Simulation summary

orthorhombic HgCd$_{3}$S$_{2}$Se$_{2}$ [Pmm2, no. 25] was studied in r2SCAN+D4, where its theoretical band gap equals 0.75 eV.
Within PET-OMat-S (machine-learned potential), tetragonal AlMg$_{6}$Ge [P4/mmm, no. 123] is found to have a lowest ω$_{opt}$(Γ) (< 0 if imaginary) of 78.18 cm⁻¹.